Task: estimate the r²SCAN+U result for Tl<sub>2</sub>Nb<sub>6</sub>VCl<sub>18</sub> [R-3] (at 600 K).
Answer: phonon frequency below which 50% of the heat is carried for a grain size of 100 nm 68 cm-1 and phonon frequency below which 90% of the heat is carried for a grain size of 100 nm 230 cm-1

Q: What does r²SCAN+SOC give for YZn3N3 [P63/mmc] (remark: The undoped crystal's own electrons and holes change the coefficient by 10 μV/K or more up to 10¹⁸ per cm³ at 900 K, and the second set's often at heavier doping and lower temperature too. Those values hang on the gap, and on giving electrons and holes the same relaxation time. r2SCAN usually makes a gap too narrow. HSE06 gives these bands a gap of 1.84 eV)?
A: The intrinsic charge-carrier density (n<sub>i</sub>, 600 K) is 3.2e+15 per cm³ and the intrinsic charge-carrier density (n<sub>i</sub>, 900 K) is 1.3e+17 per cm³.